{"formula": "Ta2LiKO6", "sg": "R3, No. 146", "case": "+1% uniaxial strain along [0001]", "xc": "SevenNet-l3i5 (machine-learned potential)", "strain energy per atom [meV per atom]": 0.717, "uniaxial stress σ (positive in tension) [GPa]": 1.792}
{"formula": "AlAgPt2Mo12", "sg": "P2/m, No. 10", "case": "-3% biaxial strain in the (010) plane", "xc": "EAM (force field)", "strain energy per atom [meV per atom]": 43.90, "mean in-plane stress σ_∥ (positive = tensile) [GPa]": -14.93}
{"formula": "tetragonal perovskite potassium niobate", "case": "+0.8% uniaxial strain along [100]", "xc": "DFT-PBEsol", "strain energy per atom [meV per atom]": 0.795, "uniaxial stress σ (positive in tension) [GPa]": 2.641}
{"formula": "ZnMgO2", "sg": "Pmn21, No. 31", "case": "+3% uniaxial strain along [001], other dimensions held", "xc": "MACE-MPA-0 (machine-learned potential)", "strain energy per atom [meV per atom]": 6.164, "uniaxial stress σ (positive in tension) [GPa]": 5.349}
{"formula": "AlIn3P3As", "sg": "Aem2, No. 39", "case": "+1% uniaxial strain along [010]", "xc": "SevenNet-0 (machine-learned potential)", "strain energy per atom [meV per atom]": 0.567, "uniaxial stress σ (positive in tension) [GPa]": 0.701}
{"formula": "barium calcium tungstate", "sg": "I4/m, No. 87", "case": "+2.4% biaxial strain in the (110) plane", "xc": "DFT-PBEsol", "strain energy per atom [meV per atom]": 12.13, "mean in-plane stress σ_∥ (positive = tensile) [GPa]": 5.519}
{"formula": "ditungsten nitride", "sg": "P-31m, No. 162", "case": "-2% biaxial strain in the (0001) plane", "xc": "DFT-PBE", "remark": "doubtful", "strain energy per atom [meV per atom]": 8.902}
{"formula": "V2Ti3Si3", "sg": "P63/mcm, No. 193", "case": "-3% biaxial strain in the (10-10) plane, other dimensions held", "xc": "PET-OMAD-S (machine-learned potential)", "strain energy per atom [meV per atom]": 30.49, "mean in-plane stress σ_∥ (positive = tensile) [GPa]": -12.42}